First-principles data

According to DFT (r2SCAN), a complex of a N vacancy and P replacing N in GaN (gallium(III) nitride) (charge +1, C1 symmetry, local vibrational mode: the 2nd highest of 3, in a phonon gap) (remark: its lab check passed, but had no case like this) has a harmonic wavenumber of 474 cm-1.
At the DFT (PBEsol) level, the band of the Ru-C stretch of CH bonded to two C and Ru (mixed with the skeletal bend at CH bonded to two C and Ru; one mode per cell) at the reacting site after the step RuCp2 → Ru(C5H5)* + C5H5* on Ir(111), with a quarter layer of O in fcc hollows (2×2) (1.0 nm² supercell) (remark: such values missed their lab check in r2SCAN+rVV10; the product may have lower forms) shows a harmonic wavenumber of 392 cm-1.